Computed values

| Crystal | System | Functional | Remark | Result |
|---|---|---|---|---|
| the aqueous cleavage of the Ge-H bond of Ge(SiH3)3-H (a cluster model of SiGe) by water | 3 further explicit waters, in pure water, direct path with no adduct | ωB97M-V/SMD//B3LYP-D4 | this method missed its lab check | Eel(reactant complex) − Eel(separated reactants) -20.1 kJ/mol; electronic energy of the transition state relative to the separated reactants (Ge-O forms, Ge-H breaks and H transfer) 163.3 kJ/mol; ΔEel(separated reactants → product complex) 10.9 kJ/mol |
| Si nitride Si-N scission by NH₃ (Si(NH₂)₃-N(SiH₃)₂ cluster, aqueous phase) | 3 further explicit waters, etchant at 1 mol/L, associative path | ωB97M-V/SMD//B3LYP-D4 | this method missed its lab check | Eel(reactant complex) − Eel(separated reactants) -40.6 kJ/mol; electronic energy change from the isolated reactants to the first TS (silicon–oxygen bond formation and hydrogen transfer) 38.2 kJ/mol; ΔE_elec of the first intermediate (adduct) vs. separated reactants -65.0 kJ/mol; electronic energy of transition state 2, where the silicon–nitrogen bond forms, relative to infinitely separated reactants -6.7 kJ/mol; ΔEel(separated reactants → adduct IM2) -20.5 kJ/mol; electronic energy of transition state 3, where the silicon–nitrogen bond breaks and hydrogen is transferred, relative to infinitely separated reactants 33.3 kJ/mol |
| aqueous In–As hydrolysis (cluster: In(OH)₂(H₂O)-AsH₂, model for: InAs, reagent: H2O, assisting species: NH₃) | 3 further explicit waters, etchant at 1 mol/L, a path on which the metal first binds the new group | ωB97M-V/SMD//B3LYP-D4 | this method missed its lab check; includes the metal's uptake of water; the metal may hold too few waters | Eel(reactant complex) − Eel(separated reactants) -83.7 kJ/mol; electronic energy of transition state 1 (indium–nitrogen bond formation) referenced to the infinitely separated reactants -58.6 kJ/mol; electronic energy of intermediate I1 (bond retained, non-aqua ligand newly attached to the metal) measured from the separated-reactant limit -99.2 kJ/mol; electronic energy of TS2 (3 H transfers) relative to the separated reactants 33.2 kJ/mol; relative electronic energy of intermediate 2 with the bond uncleaved and a new ligand other than water at the metal center (separated reactants = 0) -40.1 kJ/mol; TS3 electronic energy (In-N bond breaks, vs. free reactants) 2.4 kJ/mol |
| oxidation of the Si-Si bond in the silicon cluster model Si(SiH₃)F₂-SiH₃ by Cl₂ in aqueous solution | 3 further explicit waters, etchant at 1 mol/L, multistep oxidation | ωB97M-V/SMD//B3LYP-D4 | this method missed its lab check | Eel(reactant complex) − Eel(separated reactants) -34.7 kJ/mol; electronic energy change from the isolated reactants to the first TS (silicon–oxygen bond formation and hydrogen transfer) -3.2 kJ/mol; electronic energy of the intermediate adduct with respect to the isolated reactants -29.3 kJ/mol; electronic energy of the second transition state relative to the separated reactants (Si-Cl forms, Si-Si breaks and Cl-Cl breaks) -4.6 kJ/mol; ΔEel(separated reactants → product complex) -477.2 kJ/mol |
| Si–H bond-breaking reaction of Si(OSiH₃)₃–H, a cluster model for native SiO_x on Si, with OH⁻(aq) | 3 further explicit waters, etchant at 1 mol/L, associative path | ωB97M-V/SMD//B3LYP-D4 | this method missed its lab check | Eel(reactant complex) − Eel(separated reactants) -28.3 kJ/mol; electronic energy change from the isolated reactants to the first TS (silicon–oxygen bond formation and hydrogen transfer) -24.1 kJ/mol; ΔE_elec of the first intermediate (adduct) vs. separated reactants -81.6 kJ/mol; electronic energy of the second transition state (Si–H bond breaking) with respect to the isolated reactants -19.1 kJ/mol; relative electronic energy of the second intermediate (bond cleaved, new group at the center, separated reactants set to zero) -40.1 kJ/mol; electronic energy change from the separate reactants to transition state 3 (2 hydrogen transfers) -25.2 kJ/mol |
| aqueous cleavage of the Al-O bond of [Al(OH)3-OSi(OH)3]⁻ (a cluster model of a silicate of Al) by acid hydrolysis with H3O⁺ | 3 further explicit waters, etchant at 1 mol/L, hydrolysis | ωB97M-V/SMD//B3LYP-D4 | this method missed its lab check; includes the metal's uptake of water; the metal may hold too few waters; forms with a further bridge, which can be much lower, were left out | Eel(reactant complex) − Eel(separated reactants) -102.9 kJ/mol; electronic activation energy ΔE‡ for breaking the Al–O bond, referenced to infinitely separated reactants -58.2 kJ/mol; ΔEel(separated reactants → product complex) -79.3 kJ/mol |
| breaking of the Si-O bond in a cluster model of SiO₂, Si(OH)₃-OSi(OH)₃, on reaction with H₃PO₄ in the aqueous phase | 3 further explicit waters, etchant at 1 mol/L, associative path | ωB97M-V/SMD//B3LYP-D4 | this method missed its lab check | Eel(reactant complex) − Eel(separated reactants) -70.3 kJ/mol; electronic energy of transition state 1 (silicon–oxygen bond formation) referenced to the infinitely separated reactants -27.5 kJ/mol; ΔE_elec of the first intermediate (adduct) vs. separated reactants -28.7 kJ/mol; electronic energy of the second transition state (hydrogen transfer) with respect to the isolated reactants -2.3 kJ/mol; ΔEel(separated reactants → adduct IM2) -3.7 kJ/mol; TS3 electronic energy (Si-O bond breaks, vs. free reactants) -5.1 kJ/mol |
| the aqueous cleavage of the Si-O bond of Si(CH3)(OH)2-OSiH3 (a cluster model of a low-k organosilicate) by water (helped by H3PO4) | 3 further explicit waters, etchant at 1 mol/L, associative path | ωB97M-V/SMD//B3LYP-D4 | this method missed its lab check | Eel(reactant complex) − Eel(separated reactants) -49.6 kJ/mol; electronic energy of transition state 1 (silicon–oxygen bond formation) referenced to the infinitely separated reactants 12.7 kJ/mol; electronic energy of the intermediate adduct with respect to the isolated reactants 12.0 kJ/mol; second-transition-state electronic energy ΔE measured from the isolated reactants (Si–O bond scission accompanied by 2 H transfers) 41.0 kJ/mol; ΔEel(separated reactants → product complex) -25.0 kJ/mol |